Simulation summary

According to DFT (PBEsol), As substituting for Ge in PdNiGe (P4/nmm) (1 in 8) has a N(E) within ~0.4 eV of E_F of 0.322 states/eV per atom.

At the r2SCAN meta-GGA level, the (100) surface of TaNb2C3 (P4/nmm) (7.9 Å film) (remark: doubtful) shows a N(E) within ~0.2 eV of E_F of 0.382 states/eV per atom.

At the DFT (PBEsol) level, the (1 1 0) face of AgZn₄ (I4/m, No. 87) (film thickness 8.7 Å) shows a vacuum work function of 4.24 eV.

At the rVV10 level, a V_{H}⁰ center in BaHAt (P4/nmm, No. 129) (24-atom cell, chemical potentials of the pure elements) (remark: doubtful: it includes the strain energy of another functional's geometry) shows a formation energy of 1.21 eV.

At the HSEsol level, a P_{Hg}⁰ center in HgP₂ (P3̄m1, No. 164) (27-atom host supercell) shows a N(E) within ~0.4 eV of E_F of 0.129 states/eV per atom.

According to r²SCAN+rVV10, a Sb_{Cr} center in chromium mononitride (CrN) (I4/mmm, No. 139) (site fraction 1/16) has a N(E) within ~0.4 eV of E_F of 0.194 states/eV per atom, a degree of spin polarisation around E_F of -10.54 %, a net μ_spin per cell of 2.456 μ_B and a maximum local spin moment of 2.590 μ_B.

At the r2SCAN meta-GGA level, a Si_{C} center in NbCrGaC (P6₃mc, No. 186) (site fraction 1/8) shows a lattice parameter a of 3.100 Å, a lattice parameter c of 12.63 Å, a ⟨d_NN⟩ (dopant site, 6-fold coordination) of 2.405 Å and a lattice volume change on a per-atom basis of 3.131 %.

At the r2SCAN meta-GGA level, a neutral Al interstitial in BaPtAl6 (P4/mmm) (32-atom cell) shows a N(E) within ~0.4 eV of E_F of 0.294 states/eV per atom.